Computed values

crystal & space group & system & functional & formation energy [eV] \\
\hline
In3IrLa3Sn2 & P31m & neutral vacancy on the lanthanum sublattice, 27-atom cell, from the pure elements & GGA-PBEsol & 3.3 \\